Simulation summary

Cu(111) with adsorbed OCFO was studied in rev-vdW-DF2, where its shortest interfacial O–Cu bond, adsorbate O to surface Cu equals 2.01 Å, its adsorbate O–C bond length equals 1.25 Å and its adsorbate C–F bond length equals 1.35 Å.

the reaction Ru(acac)3* → Ru(CH3C(O)CHC(CH2)O)(acac)2* + H* on Ru(0001) precovered with 1.3 acac per nm² (1.59 nm² cell, acac: acetylacetonate) was studied in rev-vdW-DF2 (remark: this method missed its lab check on clean surfaces' barriers), where its energy barrier for the surface reaction from the adsorbed initial state equals 0.08 eV and its transition-state destabilisation relative to the clean surface, both energies referenced to the gas (positive = less stable) equals 0.81 eV.

A substitutional Re impurity at the Si site in zincblende GeSi was studied in r²SCAN with HSE06 band edges, where its ZPL position for electron capture by a center of charge 0 equals 0.68 eV.

H trapped at a vacancy of Si in rhodium silicide (RhSi) (Pnma) was studied in PBEsol on rescaled r²SCAN geometries (remark: not checked against measurements), where its base-10 logarithm of the number of vacancies per host atom needed to bind half of the hydrogen atoms at 100 °C equals -15.7, its base-10 logarithm of the number of vacancies per host atom needed to bind half of the hydrogen atoms at 400 °C equals -8.8 and its base-10 logarithm of the number of vacancies per host atom needed to bind half of the hydrogen atoms at 800 °C equals -5.6.